DFT results

Task: estimate the scalar-relativistic r2SCAN result for an isolated neutral Ar–Ru atom pair (stationary Ru atom bombarded by Ar at the stated lab energy, classical treatment, repulsive wall only, lowest state found) (remark: not checked against measurements).
Answer: nuclear stopping cross section (at 140 eV) 219 eV Å², nuclear stopping cross section (at 419 eV) 406 eV Å², nuclear stopping cross section (at 1395 eV) 721 eV Å² and nuclear stopping cross section (at 4186 eV) 1050 eV Å²

Q: What does scalar-relativistic r2SCAN give for an isolated neutral Al–Ir atom pair (stationary Ir atom bombarded by Al at the stated lab energy, classical treatment, repulsive wall only, lowest state found) (remark: not checked against measurements)?
A: The nuclear stopping cross section (at 114 eV) is 94.2 eV Å², the nuclear stopping cross section (at 342 eV) is 176 eV Å², the nuclear stopping cross section (at 1140 eV) is 306 eV Å² and the nuclear stopping cross section (at 3421 eV) is 465 eV Å².

Q: What does scalar-relativistic r2SCAN give for an isolated neutral Li–S atom pair (stationary Li atom bombarded by S at the stated lab energy, classical treatment, repulsive wall only, lowest state found) (remark: not checked against measurements)?
A: The nuclear stopping cross section (at 562 eV) is 228 eV Å², the nuclear stopping cross section (at 1686 eV) is 332 eV Å², the nuclear stopping cross section (at 5620 eV) is 407 eV Å² and the nuclear stopping cross section (at 16859 eV) is 375 eV Å².

Task: estimate the scalar-relativistic r2SCAN result for an isolated neutral Al–Rb atom pair (stationary Al atom bombarded by Rb at the stated lab energy, classical treatment, repulsive wall only, lowest state found) (remark: not checked against measurements).
Answer: nuclear stopping cross section (at 417 eV) 595 eV Å², nuclear stopping cross section (at 1250 eV) 965 eV Å², nuclear stopping cross section (at 4168 eV) 1540 eV Å² and nuclear stopping cross section (at 12503 eV) 2120 eV Å²

Task: estimate the scalar-relativistic r2SCAN result for an isolated neutral Co–Se atom pair (stationary Co atom bombarded by Se at the stated lab energy, classical treatment, repulsive wall only, lowest state found) (remark: not checked against measurements).
Answer: nuclear stopping cross section (at 234 eV) 413 eV Å², nuclear stopping cross section (at 702 eV) 794 eV Å², nuclear stopping cross section (at 2340 eV) 1440 eV Å² and nuclear stopping cross section (at 7020 eV) 2170 eV Å²

Q: What does scalar-relativistic r2SCAN give for an isolated pair of neutral Si and Tl atoms (lowest electronic state found, classical scattering by the repulsive part of the potential, Si striking Tl at rest, by laboratory energy) (remark: not checked against measurements)?
A: The nuclear stopping cross section (at 114 eV) is 101 eV Å², the nuclear stopping cross section (at 341 eV) is 188 eV Å², the nuclear stopping cross section (at 1137 eV) is 331 eV Å² and the nuclear stopping cross section (at 3412 eV) is 499 eV Å².

Q: What does scalar-relativistic r2SCAN give for an isolated neutral Ti–In atom pair (stationary In atom bombarded by Ti at the stated lab energy, classical treatment, repulsive wall only, lowest state found) (remark: not checked against measurements)?
A: The nuclear stopping cross section (at 142 eV) is 263 eV Å², the nuclear stopping cross section (at 425 eV) is 471 eV Å², the nuclear stopping cross section (at 1417 eV) is 831 eV Å² and the nuclear stopping cross section (at 4251 eV) is 1280 eV Å².

Q: What does scalar-relativistic r2SCAN give for an isolated neutral Rb–Au atom pair (stationary Rb atom bombarded by Au at the stated lab energy, classical treatment, repulsive wall only, lowest state found) (remark: not checked against measurements)?
A: The nuclear stopping cross section (at 330 eV) is 721 eV Å², the nuclear stopping cross section (at 991 eV) is 1410 eV Å², the nuclear stopping cross section (at 3305 eV) is 2710 eV Å² and the nuclear stopping cross section (at 9914 eV) is 4450 eV Å².

Q: What does scalar-relativistic r2SCAN give for an isolated neutral Zn–Mo atom pair (stationary Zn atom bombarded by Mo at the stated lab energy, classical treatment, repulsive wall only, lowest state found) (remark: not checked against measurements)?
A: The nuclear stopping cross section (at 247 eV) is 492 eV Å², the nuclear stopping cross section (at 740 eV) is 910 eV Å², the nuclear stopping cross section (at 2468 eV) is 1670 eV Å² and the nuclear stopping cross section (at 7403 eV) is 2720 eV Å².

Task: estimate the scalar-relativistic r2SCAN result for an isolated neutral N–Ga atom pair (stationary Ga atom bombarded by N at the stated lab energy, classical treatment, repulsive wall only, lowest state found) (remark: not checked against measurements).
Answer: nuclear stopping cross section (at 120 eV) 73.3 eV Å², nuclear stopping cross section (at 360 eV) 123 eV Å², nuclear stopping cross section (at 1201 eV) 197 eV Å² and nuclear stopping cross section (at 3603 eV) 259 eV Å²

Q: What does scalar-relativistic r2SCAN give for an isolated pair of neutral B and Ge atoms (lowest electronic state found, classical scattering by the repulsive part of the potential, Ge striking B at rest, by laboratory energy) (remark: not checked against measurements)?
A: The nuclear stopping cross section (at 772 eV) is 359 eV Å², the nuclear stopping cross section (at 2316 eV) is 576 eV Å², the nuclear stopping cross section (at 7719 eV) is 873 eV Å² and the nuclear stopping cross section (at 23156 eV) is 1040 eV Å².

Task: estimate the scalar-relativistic r2SCAN result for an isolated pair of neutral Ag and Hf atoms (lowest electronic state found, classical scattering by the repulsive part of the potential, Hf striking Ag at rest, by laboratory energy) (remark: not checked against measurements).
Answer: nuclear stopping cross section (at 265 eV) 626 eV Å², nuclear stopping cross section (at 796 eV) 1240 eV Å², nuclear stopping cross section (at 2655 eV) 2430 eV Å² and nuclear stopping cross section (at 7964 eV) 4140 eV Å²

Q: What does scalar-relativistic r2SCAN give for an isolated neutral Ne–Cr atom pair (stationary Cr atom bombarded by Ne at the stated lab energy, classical treatment, repulsive wall only, lowest state found) (remark: not checked against measurements)?
A: The nuclear stopping cross section (at 139 eV) is 145 eV Å², the nuclear stopping cross section (at 416 eV) is 230 eV Å², the nuclear stopping cross section (at 1388 eV) is 366 eV Å² and the nuclear stopping cross section (at 4164 eV) is 486 eV Å².

Task: estimate the scalar-relativistic r2SCAN result for an isolated pair of neutral Fe and Ru atoms (lowest electronic state found, classical scattering by the repulsive part of the potential, Fe striking Ru at rest, by laboratory energy) (remark: not checked against measurements).
Answer: nuclear stopping cross section (at 155 eV) 256 eV Å², nuclear stopping cross section (at 466 eV) 503 eV Å², nuclear stopping cross section (at 1553 eV) 968 eV Å² and nuclear stopping cross section (at 4658 eV) 1560 eV Å²

Q: What does scalar-relativistic r2SCAN give for an isolated pair of neutral Ne and Sb atoms (lowest electronic state found, classical scattering by the repulsive part of the potential, Ne striking Sb at rest, by laboratory energy) (remark: not checked against measurements)?
A: The nuclear stopping cross section (at 117 eV) is 98.3 eV Å², the nuclear stopping cross section (at 350 eV) is 178 eV Å², the nuclear stopping cross section (at 1166 eV) is 289 eV Å² and the nuclear stopping cross section (at 3497 eV) is 407 eV Å².

Q: What does scalar-relativistic r2SCAN give for an isolated neutral Li–Co atom pair (stationary Co atom bombarded by Li at the stated lab energy, classical treatment, repulsive wall only, lowest state found) (remark: not checked against measurements)?
A: The nuclear stopping cross section (at 112 eV) is 30.0 eV Å², the nuclear stopping cross section (at 335 eV) is 45.8 eV Å², the nuclear stopping cross section (at 1118 eV) is 62.9 eV Å² and the nuclear stopping cross section (at 3353 eV) is 72.4 eV Å².

Task: estimate the scalar-relativistic r2SCAN result for an isolated neutral P–Rb atom pair (stationary P atom bombarded by Rb at the stated lab energy, classical treatment, repulsive wall only, lowest state found) (remark: not checked against measurements).
Answer: nuclear stopping cross section (at 376 eV) 588 eV Å², nuclear stopping cross section (at 1128 eV) 1020 eV Å², nuclear stopping cross section (at 3759 eV) 1600 eV Å² and nuclear stopping cross section (at 11278 eV) 2260 eV Å²

Q: What does scalar-relativistic r2SCAN give for an isolated neutral Kr–La atom pair (stationary Kr atom bombarded by La at the stated lab energy, classical treatment, repulsive wall only, lowest state found) (remark: not checked against measurements)?
A: The nuclear stopping cross section (at 266 eV) is 727 eV Å², the nuclear stopping cross section (at 797 eV) is 1310 eV Å², the nuclear stopping cross section (at 2658 eV) is 2310 eV Å² and the nuclear stopping cross section (at 7973 eV) is 3670 eV Å².

Task: estimate the scalar-relativistic r2SCAN result for an isolated neutral P–Ge atom pair (stationary P atom bombarded by Ge at the stated lab energy, classical treatment, repulsive wall only, lowest state found) (remark: not checked against measurements).
Answer: nuclear stopping cross section (at 334 eV) 456 eV Å², nuclear stopping cross section (at 1003 eV) 795 eV Å², nuclear stopping cross section (at 3345 eV) 1370 eV Å² and nuclear stopping cross section (at 10035 eV) 1920 eV Å²

Task: estimate the scalar-relativistic r2SCAN result for an isolated neutral Sr–Bi atom pair (stationary Bi atom bombarded by Sr at the stated lab energy, classical treatment, repulsive wall only, lowest state found) (remark: not checked against measurements).
Answer: nuclear stopping cross section (at 142 eV) 353 eV Å², nuclear stopping cross section (at 426 eV) 657 eV Å², nuclear stopping cross section (at 1419 eV) 1220 eV Å² and nuclear stopping cross section (at 4258 eV) 2000 eV Å²

Task: estimate the scalar-relativistic r2SCAN result for an isolated neutral Hf–Au atom pair (stationary Hf atom bombarded by Au at the stated lab energy, classical treatment, repulsive wall only, lowest state found) (remark: not checked against measurements).
Answer: nuclear stopping cross section (at 210 eV) 564 eV Å², nuclear stopping cross section (at 631 eV) 1140 eV Å², nuclear stopping cross section (at 2104 eV) 2290 eV Å² and nuclear stopping cross section (at 6311 eV) 4060 eV Å²

Q: What does scalar-relativistic r2SCAN give for an isolated neutral Y–Tc atom pair (stationary Y atom bombarded by Tc at the stated lab energy, classical treatment, repulsive wall only, lowest state found) (remark: not checked against measurements)?
A: The nuclear stopping cross section (at 210 eV) is 469 eV Å², the nuclear stopping cross section (at 630 eV) is 941 eV Å², the nuclear stopping cross section (at 2101 eV) is 1790 eV Å² and the nuclear stopping cross section (at 6304 eV) is 2800 eV Å².

Q: What does scalar-relativistic r2SCAN give for an isolated neutral Cu–Lu atom pair (stationary Cu atom bombarded by Lu at the stated lab energy, classical treatment, repulsive wall only, lowest state found) (remark: not checked against measurements)?
A: The nuclear stopping cross section (at 375 eV) is 596 eV Å², the nuclear stopping cross section (at 1126 eV) is 1170 eV Å², the nuclear stopping cross section (at 3753 eV) is 2280 eV Å² and the nuclear stopping cross section (at 11260 eV) is 3850 eV Å².

Q: What does scalar-relativistic r2SCAN give for an isolated neutral I–Hf atom pair (stationary Hf atom bombarded by I at the stated lab energy, classical treatment, repulsive wall only, lowest state found) (remark: not checked against measurements)?
A: The nuclear stopping cross section (at 171 eV) is 486 eV Å², the nuclear stopping cross section (at 513 eV) is 925 eV Å², the nuclear stopping cross section (at 1711 eV) is 1730 eV Å² and the nuclear stopping cross section (at 5133 eV) is 2930 eV Å².